Simulation summary

face-centered cubic platinum, (110) in-plane biaxial strain of +1%, no out-of-plane cell relaxation
functional: SOGGA
calculated energy gap: 0.00 eV
lab value: unstrained Pt (Fm-3m): band gap = 0 eV (a metal, no gap)

rhombohedral In<sub>3</sub>N<sub>7</sub>Sc<sub>4</sub> in #160, -3% [0001] uniaxial strain
functional: PBEsol
calculated energy gap: 0.85 eV

In2Al2AsSb3 in Pmm2
functional: r2SCAN+SOC
calculated energy gap: 0.57 eV

hexagonal CHfSeZr in #187
functional: PBEsol
calculated energy gap: 0.00 eV

triclinic Br<sub>2</sub>ClI<sub>3</sub>KRbZr in #1
functional: PBE0
calculated energy gap: 3.82 eV

cubic B<sub>3</sub>N<sub>6</sub>NaSr<sub>4</sub> in #229
functional: DD-RSH-CAM
calculated energy gap: 3.94 eV

B2NP in R3m
functional: HSE06
calculated energy gap: 0.97 eV

MgHg6Se6Te in R3m
functional: TASK
calculated energy gap: 0.00 eV

chalcopyrite ZnSnP2 in I-42d, at 3 GPa
functional: M06-HF
calculated energy gap: 5.78 eV
lab value: ZnSnP2 (I-42d) at ambient pressure: band gap = 1.66 eV

hexagonal Ba<sub>2</sub>Rh in #186
functional: HSE06
calculated energy gap: 0.00 eV

alpha-VIr in Cmmm
functional: MS0
calculated energy gap: 0.00 eV

tetragonal AgNi<sub>2</sub>Ta in #139
functional: r²SCAN
calculated energy gap: 0.00 eV

monoclinic B<sub>2</sub>Cu<sub>2</sub>SSe<sub>2</sub>Te in #5
functional: HSE06
calculated energy gap: 1.99 eV

Si3C in Pmn21
functional: r²SCAN
calculated energy gap: 0.00 eV

NbRh3 in Pm-3m
functional: HSE06
calculated energy gap: 0.00 eV

CaNbO3 in R3c
functional: HSE06
calculated energy gap: 0.00 eV